Simulation summary

Ru2TaTi (#225) by anisotropic Eliashberg theory in r²SCAN → anisotropic Eliashberg Tc (r2SCAN) 7.6 K
HfTaC2 (R-3m) by anisotropic Eliashberg theory in r²SCAN → anisotropic Eliashberg Tc (r2SCAN) 3.8 K
TiAsTe (#71) by anisotropic Eliashberg theory in r²SCAN → anisotropic Eliashberg Tc (r2SCAN) 0.0 K
TaCaN2 (#166) by anisotropic Eliashberg theory in r²SCAN → anisotropic Eliashberg Tc (r2SCAN) 16.2 K
AlTa2C MAX phase (#194) by anisotropic Eliashberg theory in r²SCAN → anisotropic Eliashberg Tc (r2SCAN) 0.0 K
Nb3Te2 (#139) by anisotropic Eliashberg theory in r²SCAN → anisotropic Eliashberg Tc (r2SCAN) 1.5 K
TaBa2O4 (#139) by anisotropic Eliashberg theory in r²SCAN → anisotropic Eliashberg Tc (r2SCAN) 0.3 K
Ti2ZnN (Cmcm) by anisotropic Eliashberg theory in r²SCAN → anisotropic Eliashberg Tc (r2SCAN) 1.0 K
W2B (#87) by anisotropic Eliashberg theory in r²SCAN → anisotropic Eliashberg Tc (r2SCAN) 5.9 K [experiment: W2B (I4/mcm): superconducting temperature 3.1 K]